Simulation summary

With r2SCAN, we obtain for RuCo₄NiPt₂ (space group No. 166) a volume per atom of 13 Å³/atom. Calculations on NaAl₂TaO₆ (space group No. 148) with RPA@r2SCAN yield a formation energy of -3.0 eV per atom. With HSE06, we obtain for In₃Ga₃NP₄As (space group No. 1) (-0.75% isotropic strain within the (010) plane) a maximum first-shell bond length around gallium of 2.398 Å and a (010) out-of-plane strain of 0.564 %. Calculations on Li2Bi2O2SSe (space group P4mm) with evGW0@r2SCAN yield a calculated band gap E_g of 2.4 eV. Calculations on NpCuSbO (space group No. 129) (+3.6% [110]/[001] shear strain) with r2SCAN yield a magnetic moment of 0.8 μB per atom. Calculations on LuAlH₆ (space group No. 166) (P = 8 GPa) with HSE06 yield a calculated band gap E_g of 3.2 eV. Calculations on HfClI₃ (space group No. 186) with HSE06+D3 yield a calculated E_g (direct) of 4.134 eV. With DD-r2SCANH, we obtain for PbH₃Br (space group No. 36) (P = 5 GPa) a calculated E_g (direct) of 4.575 eV. With PET-OMat-S (machine-learned potential), we obtain for La3CuHfSe7 (space group P63) a Hill-averaged shear modulus G_H of 17.95 GPa, a Young's modulus (Voigt–Reuss–Hill average) of 47.73 GPa, a C11 of 81.94 GPa, a C12 of 30.76 GPa, a C13 of 39.79 GPa and a C33 of 47.81 GPa. With PBEsol, we obtain for HgZn₆S₇ (space group No. 160) a volume per atom of 20 Å³/atom. Calculations on 36H-SiC (+6.75% [0001]/[112̄0] shear strain) with r2SCAN yield a ΔE vs. the undeformed cell of 25.50 meV per atom and a shear stress of 11.65 GPa. With WC, we obtain for MgHgZnS₃ (space group No. 156) an electron effective mass of 0.12 m_e. Calculations on CoNi₂Ga (space group No. 123) (-3% (001) biaxial strain, out-of-plane dimension fixed) with SevenNet-l3i5 (machine-learned potential) (remark: without LO-TO splitting) yield a highest-frequency Γ mode without LO–TO splitting of 320 cm⁻¹. With rev-vdW-DF2, we obtain for Ca₂Li₂STeF₂ (space group No. 99) a volume per atom of 18 Å³/atom. With HSE06, we obtain for Nb₃Ru₄In (space group No. 166) an electronic DOS in a window of about ±0.2 eV centered on the Fermi energy of 0.664 states/eV per atom. With SCAN, we obtain for MoSe₂ (space group No. 12) (fixed MoTe₂ cell) an electronic DOS in a window of about ±0.2 eV centered on the Fermi energy of 0.402 states/eV per atom. Calculations on Lu₅N₃O₃ (space group No. 25) with r2SCAN yield a calculated E_g (direct) of 2.863 eV. Calculations on Cu₂CoO₃ (space group No. 59) with LDA yield a magnetic moment of 0.5 μB per atom. With HISS, we obtain for NpAlGa (space group No. 191) (+3.6% isotropic strain within the (0001) plane) a calculated band gap E_g of 0.0 eV. With r2SCAN, we obtain for TiSiC₂ (space group No. 160) (12% unlike-species pairs, R3m ordering) an E − E(R3m order, 25% unlike pairs) of -19.33 meV per atom. Calculations on GdSH (space group P-6m2) with r2SCAN (remark: without LO-TO splitting) yield a highest-frequency Γ mode without LO–TO splitting of 1183 cm⁻¹. Calculations on HgTlAsSe (space group R3m) with r2SCAN yield a calculated band gap E_g of 0.0 eV. Calculations on KNaThCl₆ (space group No. 8) with MACE-MPA-0 (machine-learned potential) (remark: without LO-TO splitting) yield a highest-frequency Γ mode without LO–TO splitting of 279 cm⁻¹. Calculations on NiW₃ (space group No. 225) with PBEsol yield a bulk modulus B of 289 GPa. Calculations on inverse perovskite Ti₃InN (+2.4% isotropic strain within the (111) plane) with mBEEF yield a volume per atom of 15 Å³/atom. With LDA, we obtain for Ni₂AuZn (space group No. 123) (P = 7.5 GPa) a magnetic moment of 0.1 μB per atom. With r2SCAN+rVV10, we obtain for MnRe₂O₈ (space group No. 164) (remark: not the ground state) a max. atomic spin moment m_s of 4.279 μ_B. With r2SCAN+SOC, we obtain for Sr₂PtAuGa₁₂ (space group No. 139) (fixed Sr₂PtAuAl₁₂ cell) an electronic DOS in a window of about ±0.4 eV centered on the Fermi energy of 0.276 states/eV per atom. With r2SCAN, we obtain for CaPdGa (space group No. 14) an electronic DOS in a window of about ±0.4 eV centered on the Fermi energy of 0.383 states/eV per atom, a Hill-averaged shear modulus G_H of 28.50 GPa, a Young's modulus (Voigt–Reuss–Hill average) of 73.97 GPa, a Voigt-Reuss-Hill Poisson ratio ν_VRH of 0.298, an aggregate compressional wave velocity V_P of 4.137 km s⁻¹ and a transverse sound velocity v_t of the polycrystalline aggregate of 2.221 km s⁻¹. With r2SCAN, we obtain for SrBi₂NbO₆ (space group No. 146) a formation energy of -2.1 eV per atom. Calculations on Rb2CdGe (space group Cmcm) with r2SCAN yield a formation energy of -0.2 eV per atom. Calculations on ordered Ba₁.₅Ca₀.₅SnO₄ (space group No. 164) with rigid-ion Morse (force field) yield a C44 of 10.14 GPa, a Voigt-Reuss-Hill Poisson ratio ν_VRH of 0.396, an aggregate compressional wave velocity V_P of 3.853 km s⁻¹, a transverse sound velocity v_t of the polycrystalline aggregate of 1.602 km s⁻¹ and a Θ_D (elastic) of 205.9 K.